A neutral O interstitial in ScGe2SbTe5 (P3m1) (36-atom cell, from the pure elements) was studied in PBE (remark: doubtful: it includes the strain energy of another functional's geometry), where its defect formation energy equals -1.7 eV.
A neutral C interstitial in ZrTiH4 (C2/m) (24-atom cell, from the pure elements) was studied in LAK (remark: doubtful: it includes the strain energy of another functional's geometry), where its defect formation energy equals 2.0 eV.
A neutral Ge-on-Te antisite in ordered GeS0.5Te0.5 (Pm) (32-atom cell, from the pure elements) was studied in PBE (remark: doubtful: it includes the strain energy of another functional's geometry), where its defect formation energy equals 0.8 eV.
A neutral Ga vacancy in ordered Ga0.5Al0.5N (Pmc2_1) (32-atom cell, from the pure elements) was studied in MACE-MPA-0 (machine-learned potential), where its defect formation energy equals 6.9 eV.
A neutral Co-on-Al antisite in CuCoAl2 (P4/mmm) (32-atom cell, from the pure elements) was studied in PBE (remark: doubtful: it includes the strain energy of another functional's geometry), where its defect formation energy equals 0.9 eV.
A neutral Ar interstitial in germanium (Ge) (Ia-3) (32-atom cell, from the pure elements) was studied in r²SCAN, where its defect formation energy equals 3.9 eV.
A neutral Se vacancy in nickel selenide (NiSe) (R3m) (30-atom cell, Se-rich) was studied in LAK (remark: doubtful: it includes the strain energy of another functional's geometry), where its defect formation energy equals 1.3 eV.
A neutral Al vacancy in tetragonal γ-lithium aluminate (32-atom cell, from the pure elements) was studied in MACE-MPA-0 (machine-learned potential), where its defect formation energy equals 13.0 eV.
Within LDA, a neutral Sc vacancy in LaScH4 (R-3m) (24-atom cell, from the pure elements) (remark: doubtful: it includes the strain energy of another functional's geometry) is found to have a defect formation energy of 3.8 eV.
A neutral Al vacancy (next to 1 N) in Ga4Al2N5P (P3m1) (36-atom cell, from the pure elements) was studied in r2SCAN+SOC (remark: doubtful: it includes the strain energy of another functional's geometry), where its defect formation energy equals 0.6 eV.
A neutral Pd-on-Ni antisite in PdNiSi4 (R-3m) (24-atom cell, from the pure elements) was studied in SCAN (remark: doubtful: it includes the strain energy of another functional's geometry), where its defect formation energy equals 0.3 eV.
A neutral S-on-Se antisite in ordered Cd0.5Zn0.5S0.5Se0.5 (P3m1) (under +1% of biaxial strain in the (0001) plane (on the ordered crystal's own axes), 36-atom cell, from the pure elements) was studied in PBE, where its defect formation energy equals 0.0 eV.
A neutral Sc-on-In antisite (site 2 of 2) in YSc5In2N8 (R3m) (48-atom cell, from the pure elements) was studied in r²SCAN, where its defect formation energy equals -4.5 eV.
Within PBEsol, a neutral N vacancy (next to 3 Al and 1 In) in InAl2N2P (P3m1) (24-atom cell, from the pure elements) is found to have a defect formation energy of 3.0 eV.
A neutral In vacancy (site 1 of 4) in In4AlGaN6 (Cm) (36-atom cell, from the pure elements) was studied in LDA (remark: doubtful: it includes the strain energy of another functional's geometry), where its defect formation energy equals 6.4 eV.
A neutral Se-on-Te antisite (site 1 of 2) in ordered HfSTe0.5Se0.5 (P3m1) (36-atom cell, from the pure elements) was studied in optB88-vdW (remark: doubtful: it includes the strain energy of another functional's geometry), where its defect formation energy equals -1.0 eV.